Within r2SCAN+rVV10, a single Co adatom on one layer of pseudomorphic Zn on Cu(111) (remark: the added element's arrangement is assumed) is found to have a d$_{min}$(adatom–Zn) at the saddle point of the lowest-energy hopping path of 2.35 Å, an adatom z coordinate at the saddle point of the easiest hop, with the clean surface's topmost atom at z = 0 of 1.71 Å, an atoms-in-molecules (AIM) charge at the saddle point of the minimum-barrier hop of 0.13 e and a magnitude of the adatom's Hirshfeld magnetic moment (spin only) at the easiest hop's transition state of 2.03 Bohr magnetons.